Computed values

Formula; Symmetry; Case; Theory; Remark; Result
AlIn2NP2; P3m1, No. 156; (11-20) face, 7.7 Å thick film; HSEsol; -; ionization energy 5.84 eV
InGa2Al3P6; P31m; neutral In-on-Al antisite, 36-atom cell; PBE; -; "average outward relaxation of the first-neighbor shell around the defect 0.141 Å; maximum displacement of a host atom from its unrelaxed position 0.150 Å"
Mo3S4Se4W; Cm, No. 8; neutral point defect v_Se (site 2 of 4), 24-site supercell, all Δμ = 0 relative to the elemental phases; optB88-vdW; doubtful: it includes the strain energy of another functional's geometry; formation enthalpy 2.65 eV
Cu3In2AlO6; C2/m; (100) surface, 15.2 Å film; PBE; -; electron affinity χ 4.58 eV